First-principles data

* C28H22Cl4N2Pt (P-1): r2SCAN+rVV10 CBM effective mass 38.00 m0
* CaIr2Ga2 (I4/mmm): DFT-r2SCAN bare intraband plasma frequency ħω_p 4.74 eV, smallest principal Drude plasma energy ħω_p 4.41 eV, lowest-energy plasmon 14.19 eV, αs (opaque sample) 41 %, luminous transmittance of a 10 nm thick film 20 %, spectral width of the hyperbolic regime 0.00 eV
* Zr3RhGa3Ge2 (P-62m): DFT-r2SCAN imaginary part of the interband dielectric function at 0.5 eV 52, imaginary part of the interband dielectric function at 0.75 eV 40, imaginary part of the interband dielectric function at 1 eV 29, imaginary part of the interband dielectric function at 1.25 eV 24, imaginary part of the interband dielectric function at 1.5 eV 23, imaginary part of the interband dielectric function at 2 eV 22
* Mg2NF (R-3m): DFT-r2SCAN calculated band gap Eg 1.32 eV